At the HSE06 level, In on Si's site near the interface of amorphous SiO2 on amorphous InGaZnO4 (2.1 Å into the amorphous SiO2 from interface 1, at a site bonded to 4 O) (remark: one site in one model; includes a wider rearrangement of the stack; involves a charge at which the stack's own anions bond to each other; not converged with the cell's size; its depth differs with its charge; this method missed its lab check) shows an E(+1/-1) − EV, with EV of amorphous InGaZnO4 of 1.36 eV, an energy from the +1/-1 transition level up to the amorphous InGaZnO4 CBM of 1.26 eV, an E(+1/-1) − EV, with EV of amorphous SiO2 of 1.88 eV and an energy from the +1/-1 transition level up to the amorphous SiO2 CBM of 5.59 eV. According to HISS, near-interfacial V_O (H added) in Si4O5N2/Si(001) (within non-crystalline Si4O5N2, 4.7 Å from interface no. 1) (remark: one site in one model; one charge is only metastable; the passivant doesn't stay bonded at the defect; the defect moves or rebonds away from this site; its rebonding leaves an atom further out short of a bond; its depth differs with its charge; the same calculation in HSE06 missed its lab check) has an E(+3/+2) − EV, with EV of Si of -0.58 eV, an E(+3/+1) − EV, with EV of Si of -0.95 eV and an E(+2/+1) − EV, with EV of Si of -1.33 eV.